[r2SCAN meta-GGA] beta-Mn-type Mo3Co2N: electrons per atom (filled shells, Mo 4d) = 5.1, band centre from the Fermi level (filled shells, Mo 4d) = -3.10 eV, electrons per atom (filled shells, Co 3d) = 7.7, band centre from the Fermi level (filled shells, Co 3d) = -2.45 eV, electrons per atom (filled shells, N 2p) = 4.0, band centre from the Fermi level (filled shells, N 2p) = -6.66 eV
[r2SCAN meta-GGA] Cs2Zn2O3 (C2/m): electrons per atom (filled shells, Cs 5p) = 5.9, band centre from the valence band top (filled shells, Cs 5p) = -8.13 eV, electrons per atom (filled shells, Zn 3d) = 9.9, band centre from the valence band top (filled shells, Zn 3d) = -4.91 eV, electrons per atom (filled shells, O 2p) = 5.4, band centre from the valence band top (filled shells, O 2p) = -1.82 eV
[r2SCAN meta-GGA] Au2SnBi (Pm, No. 6): electrons per atom (filled shells, Au 5d) = 9.6, band centre from the Fermi level (filled shells, Au 5d) = -4.81 eV, electrons per atom (filled shells, Sn 5s) = 1.8, band centre from the Fermi level (filled shells, Sn 5s) = -6.88 eV, electrons per atom (filled shells, Sn 5p) = 2.5, band centre from the Fermi level (filled shells, Sn 5p) = -3.39 eV
[r2SCAN meta-GGA] La3ReO8 (Cmcm, No. 63): electrons per atom (filled shells, La 5d) = 1.1, band centre from the valence band top (filled shells, La 5d) = -2.12 eV, electrons per atom (filled shells, La 4f) = 0.2, band centre from the valence band top (filled shells, La 4f) = -1.20 eV, electrons per atom (filled shells, Re 5d) = 3.8, band centre from the valence band top (filled shells, Re 5d) = -5.02 eV
[r2SCAN meta-GGA] MgV2Co3Sb3 (Cc, No. 9): electrons per atom (filled shells, V 3d) = 3.9, band centre from the valence band top (filled shells, V 3d) = -1.64 eV, electrons per atom (filled shells, Co 3d) = 8.1, band centre from the valence band top (filled shells, Co 3d) = -1.64 eV, electrons per atom (filled shells, Sb 5s) = 1.6, band centre from the valence band top (filled shells, Sb 5s) = -10.08 eV
[r2SCAN meta-GGA] HoHg (Pm-3m, No. 221): electrons per atom (filled shells, Ho 5d) = 2.4, band centre from the Fermi level (filled shells, Ho 5d) = -2.25 eV, electrons per atom (filled shells, Hg 5d) = 9.8, band centre from the Fermi level (filled shells, Hg 5d) = -7.87 eV
[r2SCAN meta-GGA] MnCu3Au4 (Pmma): electrons per atom (filled shells, Mn 3d) = 5.5, band centre from the Fermi level (filled shells, Mn 3d) = -3.39 eV, electrons per atom (filled shells, Cu 3d) = 9.8, band centre from the Fermi level (filled shells, Cu 3d) = -2.51 eV, electrons per atom (filled shells, Au 5d) = 9.7, band centre from the Fermi level (filled shells, Au 5d) = -4.93 eV
[r²SCAN+rVV10] Rb4Tl3AgCl8 (R-3m, No. 166): electrons per atom (filled shells, Rb 4p) = 6.0, band centre from the valence band top (filled shells, Rb 4p) = -9.32 eV, electrons per atom (filled shells, Tl 6s) = 1.9, band centre from the valence band top (filled shells, Tl 6s) = -2.98 eV, electrons per atom (filled shells, Tl 6p) = 0.8, electrons per atom (filled shells, Ag 4d) = 10
[r2SCAN meta-GGA] K4CaUSi4O14 (P-4n2, No. 118): electrons per atom (filled shells, Si 3p) = 0.9, band centre from the valence band top (filled shells, Si 3p) = -4.15 eV, electrons per atom (filled shells, O 2p) = 5.0, band centre from the valence band top (filled shells, O 2p) = -2.25 eV
[r²SCAN+U+rVV10] Tl2MnF5·H2O (Cmcm, No. 63): electrons per atom (filled shells, Tl 6s) = 1.9, band centre from the valence band top (filled shells, Tl 6s) = -2.24 eV, electrons per atom (filled shells, Tl 6p) = 0.5, band centre from the valence band top (filled shells, Tl 6p) = -3.56 eV, electrons per atom (filled shells, Mn 3d) = 4.8, band centre from the valence band top (filled shells, Mn 3d) = -3.46 eV
[r2SCAN meta-GGA] TmAgSn (P63mc): electrons per atom (filled shells, Tm 5d) = 2.1, band centre from the Fermi level (filled shells, Tm 5d) = -2.71 eV, electrons per atom (filled shells, Ag 4d) = 9.7, band centre from the Fermi level (filled shells, Ag 4d) = -5.73 eV, electrons per atom (filled shells, Sn 5s) = 1.4, band centre from the Fermi level (filled shells, Sn 5s) = -8.12 eV
[r2SCAN meta-GGA] SrCo2Zn9 (I41/amd, No. 141): electrons per atom (filled shells, Co 3d) = 8.1, band centre from the Fermi level (filled shells, Co 3d) = -2.00 eV, electrons per atom (filled shells, Zn 3d) = 10, band centre from the Fermi level (filled shells, Zn 3d) = -7.50 eV